Calculated properties

When tetragonal ordered TiMnAl0.5Ga1.5 [I4mm, no. 107] is calculated with MACE-MPA-0 (machine-learned potential), the shear modulus (Hill average) is 61.42 GPa, the Young's modulus (Hill average) is 156.8 GPa, the highest zone-centre vibration of the computed cell is 279.3 cm⁻¹, the energy of mixing from TiMnAl2 and TiMnGa2 in the P4/mmm structure is -1.174 meV/atom, the Poisson's ratio (Hill average) is 0.277 and the longitudinal speed of sound in a polycrystal is 5.659 km/s.
When cubic AuSr2Sb [Fm-3m, no. 225] is calculated with PBEsol+D3, the volume is 29 Å³ per atom.
When orthorhombic ordered Sr0.5Ca0.5Al2PtPb [Amm2, no. 38] is calculated with DFT (r2SCAN), the formation energy is -0.7 eV per atom.
When rhombohedral AlIn5As6 [R3, no. 146] is calculated with hybrid DFT (HSE06), the computed band gap is 0.8 eV.
When monoclinic Ge2BiGaSe5 [Cm, no. 8] is calculated with hybrid DFT (HSE06), the volume is 28 Å³ per atom.
When tetragonal ordered Ga0.2Al0.8P [I-4m2, no. 119] is calculated with TPSS (remark: doubtful), the mean electron effective mass is 0.33 electron masses.
When orthorhombic ordered BeCdS0.5Te1.5 [Pmm2, no. 25] is calculated with hybrid DFT (HSE06), the computed smallest direct gap is 1.911 eV.
When orthorhombic ordered In0.25Ga0.75P [Amm2, no. 38] is calculated with DFT (r2SCAN), the computed band gap is 1.3 eV.